First-principles data

Calculations on an O atom (bonded to 2 In, 1 Ga and 1 Zn at 1.82 to 2.27 Å) in amorphous InGaZnO4 with a low mass density of 5.24 g cm⁻³ (defect-free, quenched sample 7) with LAK on r²SCAN geometries (remark: such values missed their lab check; a learned potential made the glass) yield a NQCC C_Q for ¹⁷O of -3.88 MHz.